According to HSE, SmRu2Ge2 (I4/mmm) has a DOS within ~0.2 eV of EF of 0.461 states/eV per atom, a spin polarization ratio near the Fermi energy of 11.03 % and a maximum local spin moment of 5.203 μB.
At the GGA-PBEsol level, a (010) film of Hf2TiIrO8 (about 10 Å thick ({110} on the underlying tetragonal axes)) shows a DOS within ~0.2 eV of EF of 0.296 states/eV per atom, a spin polarization ratio near the Fermi energy of -68.64 % and a maximum local spin moment of 0.617 μB.
According to GGA-PBEsol, the (100) surface plane of Co3Pt3Ni2 (Immm) (3.6 Å film) has a DOS within ~0.2 eV of EF of 1.535 states/eV per atom, a spin polarization ratio near the Fermi energy of -68.17 % and a maximum local spin moment of 2.043 μB.
According to r²SCAN, a (11-20) film of PtAu3 (about 7 Å thick ({110} on the underlying cubic axes), with Ni for the outermost Au) has a DOS within ~0.2 eV of EF of 0.619 states/eV per atom, a spin polarization ratio near the Fermi energy of -40.17 % and a maximum local spin moment of 1.010 μB.
At the HSE12s level, the (001) surface plane of Y3Cu2Zn4 (C2/m) (22.7 Å film) shows a DOS within ~0.2 eV of EF of 0.679 states/eV per atom.
According to HSE, the (10-10) surface of Sc3AsS2 (P-3m1) (9.6 Å film) has a DOS within ~0.2 eV of EF of 0.360 states/eV per atom.
At the HSE03 level, Mn2Pd6Ag (C2/m) (remark: not the ground state) shows a DOS within ~0.2 eV of EF of 0.316 states/eV per atom, a spin polarization ratio near the Fermi energy of -25.43 % and a maximum local spin moment of 4.500 μB.
According to HSE, the (001) surface of Cu2In (Cmcm) (4.3 Å film) (remark: doubtful) has a DOS within ~0.2 eV of EF of 0.397 states/eV per atom.
According to HSE, the (10-10) surface plane of Ca2Zn3Al (P6_3/mmc) (4.8 Å film) (remark: doubtful) has a DOS within ~0.2 eV of EF of 0.594 states/eV per atom.
According to HSE, the (11-20) surface plane of Y2HfN3 (P-3m1) (10.0 Å film) has a DOS within ~0.2 eV of EF of 0.336 states/eV per atom.
At the rev-vdW-DF2 level, the (110) surface of HfPdAgAl (F-43m) (9.1 Å film) shows a DOS within ~0.2 eV of EF of 0.602 states/eV per atom.
At the LDA level, the (001) surface plane of ScCo4Sn2Ge4 (I-42m) (12.4 Å film) shows a DOS within ~0.2 eV of EF of 0.594 states/eV per atom.